Computed values

## NiCoCaGe2 (I-4m2, #119), (100)-oriented surface, 7.9 Å thin film
HSE06 results
calculated band gap: 0.0 eV